Calculated properties

Mg2IrGe2 (C2/m) was studied in DFT-r2SCAN, where its first-neighbor distance r(Ir–Ge) equals 2.44 Å, its first-neighbor distance r(Mg–Ge) equals 2.75 Å and its first-neighbor distance r(Mg–Ir) equals 2.76 Å.

Within DFT-HSE06, Tl2Ra2Cu2HgO8 (I4mm) is found to have a calculated Eg (direct) of 1.74 eV.

Sn3O4 (P21/c) was studied in r2SCAN+rVV10, where its first-order pressure coefficient of the electronic gap equals -176 meV/GPa, its calculated dE_g/d ln V equals 5.93 eV and its inverse volume compressibility equals 33.8 GPa.

NaSmTe2 (R-3m) was studied in DFT-HSE06 (remark: 4f levels left out), where its calculated Eg (direct) equals 2.82 eV, its calculated Eg (with SOC) equals 1.42 eV and its calculated smallest direct gap including spin–orbit coupling (SOC) equals 2.50 eV.

HgGa2SnCl8 (R-3m) was studied in r2SCAN+rVV10, where its heat of formation equals -1.2 eV atom⁻¹.

CaO8Ti4 (C2/m, No. 12) was studied in r2SCAN+U, where its distance to the convex hull equals 94 meV per atom and its density ρ equals 3.45 g cm⁻³.

Mo2CoB2 (Immm) was studied in DFT-r2SCAN, where its elastic constant C11 equals 558 GPa, its elastic constant C12 equals 221 GPa, its elastic constant C13 equals 226 GPa, its elastic constant C22 equals 590 GPa, its elastic constant C23 equals 160 GPa and its elastic constant C33 equals 581 GPa.

Within DFT-r2SCAN, Au5GaSn (P4/mmm, No. 123) is found to have a bare intraband plasma frequency ħω_p of 7.15 eV, a smallest principal Drude plasma energy ħω_p of 6.90 eV, a localized surface plasmon resonance quality factor −ε1/ε2 at 633 nm of 1.8, a solar energy absorption of an opaque layer of 20 %, a visible light transmittance of a 10 nm film of 31 % and a hyperbolic window width of 0.00 eV.